* In2La3 (Immm, No. 71): HSE06 hybrid DFT computed E_gap 0.0 eV
* NiCo2Rh (P3m1, No. 156): HSE06 hybrid DFT magnetic moment per atom 1.3 μB per atom
* AlZnLa (Pnma, No. 62), neutral aluminum-on-zinc antisite (Al_Zn), relative to the pure elements, supercell of 24 atoms: DFT (PBEsol) defect formation enthalpy ΔHf 0.0 eV
* MoTaS3Se (P-3m1, No. 164), neutral selenium-on-sulfur antisite (Se_S) (site 3 of 3), supercell size: 36 atoms: r2SCAN meta-GGA electronic DOS in a window of about ±0.4 eV centered on the Fermi energy 0.317 states/eV per atom
* RhPd2Cu5 (I4/mmm), (100) surface, 3.8 Å film: DFT-LDA electronic DOS in a window of about ±0.2 eV centered on the Fermi energy 0.783 states/eV per atom
* Bi3Te2S (P-3m1), Ta substituting for Bi (next to 3 Bi), 1 in 18: LDA+U (remark: doubtful) net spin magnetisation per cell 0.315 μ_B, largest atomic spin magnetic moment 0.093 μ_B
* Cr3CoTe8 (C2/m), sheet, 1 layer: DFT-LDA (remark: doubtful) E_vac − EF 5.1 eV
* Pt6Ni2Al (C2/m): HSE06 hybrid DFT magnetic moment per atom 0.4 μB per atom
* FeMnCr6 (P4/mmm, No. 123), nickel incorporated on the iron sublattice (Ni_Fe), 1-in-4 replacement: r2SCAN meta-GGA (remark: doubtful) average distance from the dopant site to its 8 nearest neighbors 2.573 Å
* SnSrF6 (R-3, No. 148), gallium incorporated on the tin sublattice (Ga_Sn), 1-in-4 replacement: DFT (PBEsol) ΔE_sub 3.2 eV
* (100)-oriented Na2K3I5 surface (Immm, No. 71), slab thickness = 9.5 Å: HSE06 hybrid DFT computed E_gap 4.3 eV
* MgTe2 (Pnnm), (010) surface, 10.6 Å film: DFT (PBEsol) E_vac − E_CBM 4.1 eV
* CuPd4 (I4/mmm, No. 139): r²SCAN+D3(BJ) electronic DOS in a window of about ±0.2 eV centered on the Fermi energy 1.532 states/eV per atom
* Fe2PdNi (I4/mmm), (100) surface, 5.4 Å film: HSE06 hybrid DFT computed E_gap 0.0 eV
* TaVGe (P4/nmm): MGGAC electronic DOS in a window of about ±0.2 eV centered on the Fermi energy 0.532 states/eV per atom
* Ga2Ca2Sr (P4/mbm, No. 127), potassium incorporated on the strontium sublattice (K_Sr), 1-in-6 replacement: r2SCAN meta-GGA (remark: doubtful) electronic DOS in a window of about ±0.4 eV centered on the Fermi energy 0.656 states/eV per atom
* SnAl2Te (I-42d, No. 122), neutral tin vacancy (V_Sn), relative to the pure elements, supercell of 32 atoms: DFT (PBEsol) defect formation enthalpy ΔHf 2.3 eV
* BaSiSe3 (C2/m), Ga substituting for Si, 1 in 8: vdW-DF-cx computed largest energy gap near the Fermi level 2.276 eV, computed E_gap (HOMO-LUMO) 0.000 eV
* CrMoW2N4 (P-6m2, No. 187), neutral carbon in an interstitial position (C_i), supercell size: 32 atoms: HSEsol (remark: doubtful: the cells may be in different spin or electronic states, so their differences needn't come from the stated change) electronic DOS in a window of about ±0.4 eV centered on the Fermi energy 0.340 states/eV per atom
* FeZr2Si2 (C2/m, No. 12): DFT (PBEsol) Debye temperature derived from elastic moduli 543.2 K
* (100)-oriented InPt4 surface (I4/m, No. 87), slab thickness = 6.3 Å: HISS (remark: doubtful: it includes the strain energy of another functional's geometry) γ_surf 1.8 J/m^2
* (100)-oriented ZrMn2Ge2 surface (I4/mmm, No. 139), slab thickness = 5.6 Å: DFT-LDA (remark: doubtful: it includes the strain energy of another functional's geometry) γ_surf 2.5 J/m^2
* (110)-oriented Al4CuIr5 surface (P4/mmm, No. 123), slab thickness = 8.4 Å: r²SCAN+rVV10 (remark: doubtful: it includes the strain energy of another functional's geometry) γ_surf 2.7 J/m^2
* TaSeTe (P3m1, No. 156), two-dimensional crystal, layer number N = 1: HSE06+D3(BJ) (remark: doubtful: it includes the strain energy of another functional's geometry) formation energy -0.4 eV atom⁻¹
* TiScLa2O6 (P21/c, No. 14): MACE-MPA-0 (machine-learned potential) mean atomic volume 13 Å³/atom
* Ge2PtSe2Te2 (C2/m, No. 12), two-dimensional crystal, layer count 3: rVV10 E_vac − EF 5.3 eV
* (110)-oriented PdRuLa2 surface (Fm-3m, No. 225), slab thickness = 5.0 Å: optB88-vdW E_vac − EF 2.8 eV
* Ni5FeMn4 (P2/m, No. 10): DFT (PBEsol) formation energy 0.0 eV atom⁻¹
* Zn2Ge3O8, (100) film, about 10 Å thick (on the ordered crystal's own axes), with Cd for the outermost Zn: vdW-DF3-opt2 computed direct gap Eg,dir 1.659 eV
* Mo4TaN5 (Amm2, No. 38), neutral nitrogen interstitial (N_i), supercell size: 50 atoms: DFT (PBEsol) electronic DOS in a window of about ±0.4 eV centered on the Fermi energy 0.462 states/eV per atom
* β-Nb2C (P-31m), (11-20) surface, 8.1 Å film: r²SCAN+SOC electronic DOS in a window of about ±0.2 eV centered on the Fermi energy 0.665 states/eV per atom
* (110)-oriented Al5NiCoRu3 surface (P4mm, No. 99), slab thickness = 6.3 Å: DFT-LDA E_vac − EF 4.9 eV